Simulation summary

At the MACE-MPA-0 (machine-learned potential) level, Si_Al in TiRuRhAl (F-43m) (1 in 8) shows an energy of substitution of 0.16 eV.

At the r²SCAN+D3(BJ) level, Ga_In (site 1 of 2) in KInCl3 (R3) (1 in 8) shows an energy of substitution of 0.40 eV.

At the r²SCAN+SOC level, Pb_Nb (5-fold site) in gamma-Nb4N3 (1 in 20) shows an energy of substitution of 5.63 eV.

At the r²SCAN level, P_O (site 3 of 3) in Ba4AgAuO6 (Cmcm) (1 in 12) shows an energy of substitution of 4.40 eV.

According to HSE, Si_Al (site 2 of 4) in Ga2Al4AsSb5 (P3m1) (1 in 16) has an energy of substitution of 1.79 eV.

According to SevenNet-0 (machine-learned potential), Cd_Na in NaInGe (F-43m) (1 in 8) has an energy of substitution of 0.35 eV.

At the GGA-PBEsol level, In_Ag in CaAg2Zn2 (I4/mmm) (1 in 10) shows an energy of substitution of -0.17 eV.

According to PET-OMAD-S (machine-learned potential), Pb substituting for Au (site 4 of 4) in Ba2Au5As3 (C222) (1 in 15) has an energy of substitution of 0.13 eV.

According to r²SCAN+rVV10, Cr substituting for Mn in Mn2GeBr6 (C2/m) (1 in 8) has an energy of substitution of 0.87 eV.

At the r²SCAN level, Ga_Au in Mg2YAu2 (I4/mmm) (1 in 10) shows an energy of substitution of 0.56 eV.

According to r²SCAN+rVV10, Nb substituting for Si in Heusler MnCo2Si (Fm-3m) (1 in 8) has an energy of substitution of 1.83 eV.

At the optB86b-vdW level, Ga_B in InAl2BP4 (C2) (1 in 6) (remark: doubtful: it includes the strain energy of another functional's geometry) shows an energy of substitution of -2.03 eV.

At the SevenNet-0 (machine-learned potential) level, Hf substituting for Mn in MnGa4 (R-3m) (1 in 6) shows an energy of substitution of 1.41 eV.

According to PET-OMat-S (machine-learned potential), Ge_Si (9-fold site) in Zr5Si3 (Fmmm) (1 in 12) has an energy of substitution of 0.26 eV.

According to r²SCAN, Re_Y in hexagonal delafossite YCuO2 (1 in 8) (remark: doubtful: it includes the strain energy of another functional's geometry) has an energy of substitution of 8.57 eV.

At the HSE level, Sb_Se (site 1 of 2) in MgCd7Se3Te5 (Cm) (1 in 6) shows an energy of substitution of 2.48 eV.